Simulation summary

crystal	space group	case	theory	remark	ΔEf [eV atom⁻¹]
CsMoO3	No. 11	-	DFT-HSE06	doubtful: it includes the strain energy of another functional's geometry	-2.1
BaPdSiGe2	No. 107	-	DFT-HSE06	doubtful: it includes the strain energy of another functional's geometry	-0.6
Sc4Te3Se3	No. 5	-	DFT-r2SCAN	-	-1.6
HfTaNb2C4	R3m	-	PET-MAD-S 1.6 (machine-learned potential)	-	-0.8
Sn2GeSi2	C2/m	-	vdW-DF3-opt1	doubtful: it includes the strain energy of another functional's geometry	0.1
Sn2PtS6	No. 148	isolated sheet, 1 layer	PET-OMat-S+D3(BJ) (machine-learned potential)	-	-0.5
RuPdZnGa	No. 216	-	DFT-r2SCAN	-	-0.4
ScB4	P4/mbm	-	DFT-PBEsol	-	-0.5
TiNiCo6	Fm-3m	-	OFR2	doubtful	-0.1
La2Cu4AsP2	No. 20	-	DFT-HSE06	doubtful: it includes the strain energy of another functional's geometry	-0.8
Ba2Zn2O2SeTe	No. 156	-	DFT-r2SCAN	-	-1.9
Nb4C2SiGe	No. 187	-	DFT-HSE06	doubtful: it includes the strain energy of another functional's geometry	-0.7